## GdOs2 (P63/mmc), (10-10) surface, 9.1 Å film
r²SCAN results
remark: doubtful
net spin moment: 2.3 μB/atom

## tetragonal AlNi9Ta2 (P4/mmm), neutral missing Ta atom, 48-atom cell
PBEsol results
electronic density of states near the Fermi level (within about 0.4 eV): 0.370 states/eV per atom

## monoclinic AsH4NaO5 (P21/m), Si on the As site, 1 in 4
PBEsol results
net spin magnetisation per cell: 1 Bohr magnetons
largest atomic spin magnetic moment: 0.467 Bohr magnetons

## orthorhombic GaIn2N3 (C2221), neutral missing N atom (next to 2 Ga and 2 In), 24-atom cell
HSE06 results
computed largest gap near EF: 1.509 eV
computed E_LUMO − E_HOMO: 0.000 eV

## trigonal AlAsGaSb (P3m1), neutral missing Al atom (next to 3 As and 1 Sb), 36-atom cell, from the pure elements
AM05 results
remark: doubtful: it includes the strain energy of another functional's geometry
formation energy: 2.8 eV

## ZrMnRh2 (Fm-3m)
r²SCAN results
net spin moment: 1.2 μB/atom

## rhombohedral AsBr6KLi2(10-10) surface (R-3), 7.7 Å film
PBEsol results
EA: 5.1 eV

## orthorhombic Co2Cu5(100) surface (Immm), 6.1 Å film
LDA results
largest atomic spin magnetic moment: 1.684 Bohr magnetons

## Sc2ZrO (Cmmm), (100) surface, 9.5 Å film
HSE06 results
remark: doubtful: it includes the strain energy of another functional's geometry
surface energy: 1.3 J m-2

## hexagonal Ge3Hf5 (P63/mcm), Ru on the Hf site (15-fold site), 1 in 20
PBEsol results
energy of substitution: 1.7 eV

## Nb4N5 (I4/m), (110) surface, 4.8 Å film
HSE06 results
computed VBM–CBM gap: 0.0 eV

## orthorhombic Nb4Pt(100) surface (Fmmm), 5.2 Å film
r²SCAN results
mean NN distance: 2.650 Å
distance between the top and bottom atomic planes of the slab: 3.711 Å
smallest interatomic separation: 2.609 Å

## chalcopyrite As2CdSn, Mn on the Cd site, 1 in 8
AK13 results
computed largest gap near EF: 0.304 eV
computed E_LUMO − E_HOMO: 0.304 eV
measured: undoped As2CdSn (chalcopyrite, I-42d): band gap 0.26 eV (0 K)

## monoclinic AgCdCuSiTe4 (C2)
PET-OMat-S (machine-learned potential) results
excess enthalpy over a mechanical mixture of I-42m Cu2CdSiTe4 and I-42m Ag2CdSiTe4: 1.083 meV/atom

## trigonal Al6Ga2N7P (P3m1), neutral missing N atom (site 6 of 7), 48-atom cell, from the pure elements
PET-OMAD-S (machine-learned potential) results
formation energy: 4.6 eV

## Cs2Mn3Te4 (Ibam), As substituting for Te, 1 in 16
r²SCAN results
remark: not the ground state
unit cell dimension a: 6.586 Å
b: 12.90 Å
length of lattice vector c: 15.60 Å
avg. dopant–NN distance (3 neighbors): 2.524 Å
volume change per atom: -1.418 %

## tetragonal Al2BGaN4(100) surface (I-4), 10.6 Å film
PBEsol+D3 results
remark: doubtful: a missing or small moment may come from starting with too little spin, or none
E_vac − E_VBM: 5.8 eV

## monoclinic ordered Hf0.5Ti0.5S2 (P21)
HSE06 results
computed VBM–CBM gap: 1.1 eV

## hexagonal PdTe, Bi on the Pd site, 6.25% Bi
optB86b-vdW results
electronic density of states near the Fermi level (within about 0.4 eV): 0.539 states/eV per atom

## rhombohedral IrLiO6Sr3 (R-3c), Co on the Ir site, 1 in 4
r2SCAN+rVV10 results
net spin magnetisation per cell: 8 Bohr magnetons

## trigonal F2K3NaO6P2 (P-3m1), neutral native F interstitial, 42-atom cell, from the pure elements
r²SCAN results
formation energy: -0.2 eV

## orthorhombic Cs2Fe4PSb3 (Amm2)
PET-OMat-S (machine-learned potential) results
Voigt–Reuss–Hill shear modulus: 10.57 GPa
E_Hill: 28.47 GPa
highest phonon frequency at q = 0 for the cell used in the calculation: 329.5 cm^-1
isotropic Poisson ratio (VRH): 0.347
longitudinal sound velocity vl (polycrystalline): 2.770 km/s
speed of sound (shear waves, polycrystal): 1.342 km/s

## monoclinic Br2ClI3Rb2W (Cm)
PBEsol results
volume per atom: 34 Å3/atom

## α-PtTi(110) surface, 4.7 Å film
HSE06 results
work function: 4.6 eV